{"formula": "gamma-TiAl (110) surface", "case": "8.0-Å-thick slab", "xc": "r2SCAN meta-GGA", "workfunction [eV]": 4.1}
{"formula": "orthorhombic MgSn5O6", "sg": "Pmm2, orthorhombic", "xc": "rev-vdW-DF2", "remark": "doubtful: it includes the strain energy of another functional's geometry", "E_f [eV/atom]": -1.6}
{"formula": "Rb3Ge3BrCl2I6", "sg": "Cm", "xc": "PBE+D3(BJ)", "electron effective mass [m₀]": 0.10}
{"formula": "monoclinic MgCd2Zn3O6", "sg": "Cm, monoclinic", "case": "neutral cadmium vacancy (V(Cd)) (site 1 of 2), 36-site supercell", "xc": "r2SCAN+D4", "M_tot per cell [Bohr magnetons]": 2, "largest local spin magnetic moment μ_spin [Bohr magnetons]": 0.370}
{"formula": "ZrO2", "sg": "P42/nmc", "case": "Ti substituting for Zr, 1 in 8", "xc": "PET-OMat-S (machine-learned potential)", "energy of substitution [eV]": 1.5}
{"formula": "beta-Si3N4", "sg": "P63/m", "case": "(0001) surface, 5.9 Å film", "experiment": "Si3N4 (amorphous): electron affinity = 2 eV", "xc": "PBE0@PBE", "conduction band minimum below the vacuum level [eV]": 3.1}
{"formula": "orthorhombic HFeSe2", "sg": "Pnnm, orthorhombic", "xc": "PET-OMat-S (machine-learned potential)", "shear modulus (VRH average) [GPa]": 69.13, "VRH-averaged elastic modulus E [GPa]": 171.0}
{"formula": "monoclinic IrPtSi2 (010) surface", "sg": "P2_1/m, monoclinic", "case": "7.1-Å-thick slab", "xc": "PET-MAD-S 1.6 (machine-learned potential)", "specific surface energy [J/m²]": 1.9}